DFT results

Ge5 Y2 in Pmmn, no. 59 was studied in DFT-r2SCAN, where its mass density equals 6.10 g/cm3, its energy relative to competing phases equals 38 meV/atom, its atomisation energy per atom equals 4.50 eV per atom and its electronic DOS g(EF) equals 0.33 per eV per atom. Within DFT-r2SCAN, Ga11ZrO18 in Cm is found to have a mass density of 5.77 g/cm3, an energy relative to competing phases of 72 meV/atom, an atomisation energy per atom of 5.09 eV per atom and an electronic DOS g(EF) of 0.05 per eV per atom.